| Formula | System | Functional | Remark | Greatest out-of-plane protrusion of the film's O atoms past its interfacial cation layer [Å] |
|---|---|---|---|---|
| ferroelectric Pca2_1 Hf₀.₅Zr₀.₅O₂(001) film sandwiched between O-terminated RuO₂(100) electrodes under short-circuit conditions | 8 cation planes thick, ordered alloy, rutile RuO2 strained to fit the film, abrupt single-domain model, polarization counted from cubic fluorite, with 1/2 H added for each outermost cation at its top interface, polarized away from the top interface, at the interface that the polarization points away from | r²SCAN+rVV10 | not checked against measurements; the film reconstructed here | 1.36 |
| short-circuited Mo(110)/HfO₂(001)/Mo(110) capacitor with a polar Pca2_1 film | 8 cation planes thick, bcc Mo strained to fit the film, abrupt single-domain model, polarization counted from cubic fluorite, with 1/2 O removed and 1/2 N added for each outermost cation at its top interface, polarized toward the top interface, at the interface that the polarization points toward | r²SCAN+rVV10 | not checked against measurements; the film reconstructed here | 0.86 |
| ferroelectric Pca2_1 ZrO₂(001) film sandwiched between Ti-terminated TiN(111) electrodes under short-circuit conditions | 8 cation planes thick, rock-salt TiN strained to fit the film, abrupt single-domain model, polarization counted from cubic fluorite, with 1/2 O added and 1/2 H added for each outermost cation at its top interface, polarized toward the top interface, at the interface that the polarization points toward | r²SCAN+rVV10 | not checked against measurements; the film reconstructed here | 1.56 |
| short-circuited Ir(111)/Hf₀.₅Zr₀.₅O₂(111)/Ir(111) capacitor with the film in the ferroelectric Pca2_1 phase | 6 cation planes thick, ordered alloy, fcc Ir strained to fit the film, abrupt single-domain model, polarization counted from cubic fluorite, with 1/2 O removed and 1/2 F added for each outermost cation at its top interface, polarized toward the top interface, at the interface that the polarization points toward | r²SCAN+rVV10 | not checked against measurements | 0.73 |
| ferroelectric Pca2_1 HfO₂(001) film sandwiched between Ti-terminated TiN(111) electrodes under short-circuit conditions | 8 cation planes thick, rock-salt TiN strained to fit the film, abrupt single-domain model, polarization counted from cubic fluorite, with 1/2 O added and 1/2 H added for each outermost cation at its top interface, polarized away from the top interface, at the interface that the polarization points away from | r²SCAN+rVV10 | not checked against measurements | 1.72 |